Calculated properties

r2SCAN+D3(BJ) run on Rb₂OsF₂Cl₄ (C2/m), neutral V_Rb, calculated in a cell of 36 atoms finished: net spin moment of the cell = 9 μB, largest spin moment on one atom = 1.251 μB
PET-OMat-S (machine-learned potential) run on Cu₂CdGeSSe₃ (Cm) finished: bulk modulus = 59 GPa
r2SCAN meta-GGA run on ordered In₀.₈₇₅Ga₀.₁₂₅P₀.₈₇₅Sb₀.₁₂₅ (Cm), neutral V_P (site 4 of 7), 32 atoms per supercell, pure elements as reference (remark: doubtful) finished: defect formation energy = 2.45 eV
HSE06 hybrid DFT run on LaRhAsO (P4/nmm), (1 0 0) slab, 8.2 Å thin film finished: ionization energy = 3.85 eV
r2SCAN meta-GGA run on Ti₅Mn₄Co (P4/mmm), (1 1 0) slab, 4.2 Å thin film (remark: doubtful) finished: mean distance to the nearest neighbour = 2.548 Å, distance between the film's outermost nuclei = 2.584 Å, shortest distance between two atoms = 2.410 Å
HSE06 hybrid DFT run on Ti₅Sn (Cmmm), (1 0 0) slab, 8.0 Å thin film finished: work function = 3.96 eV
MACE-MPA-0 (machine-learned potential) run on Ru₃Rh₂Co₅ (P3m1) finished: elastic constant C44 = 97.35 GPa, Poisson's ratio (Hill average) = 0.281
r2SCAN meta-GGA run on ordered Hf₀.₃₇₅Ti₀.₆₂₅Si (Pm), Sb_Si (site 4 of 8), 1 in every 16 substituted finished: substitution energy = 2.03 eV